## adsorbed SiH₃CH₃ on the Si-terminated (111) surface of C54-phase TiSi₂ at a C₆H₆ precoverage of 1.7 nm⁻², supercell area of 1.82 nm²
optB88-vdW//rev-vdW-DF2 results
remark: the same calculation in rev-vdW-DF2 missed its lab check on clean surfaces; an adsorbed state may be short-lived; the clean surface's cell may differ in width; it binds differently on the clean surface
coverage-induced change in adsorption energy from the clean surface (positive if weaker): -0.03 eV

## TiBr₄/Al₃Ti(110) (Al-terminated, Al precoverage 17.1 nm⁻²), supercell area of 1.4 nm²
optB88-vdW//rev-vdW-DF2 results
remark: the same calculation in rev-vdW-DF2 missed its lab check on clean surfaces; the program warned about an electronic state; it binds differently on the clean surface
coverage-induced change in adsorption energy from the clean surface (positive if weaker): 1.51 eV